Simulation summary

Q: What does r2SCAN molecular dynamics give for the recoil ejection of F from the surface of H/Si(100)-(2×1) (1 H per dimer atom, then H → F at 6.8 nm⁻²) (T = 0 K, cell area A = 1.18 nm², E_recoil = 6.914 eV, outward and ⊥ surface, outermost F bound to 1 surface Si, single trajectory)?
A: The rise of the F (at 6.73 fs) is 0.53 Å, the rise of the F (at 14.88 fs) is 1.06 Å, the rise of the F (at 25.39 fs) is 1.58 Å, the rise of the F (at 36.53 fs) is 2.01 Å, the rise of the F (at 53.04 fs) is 2.52 Å and the rise of the F (at 72.19 fs) is 3.02 Å.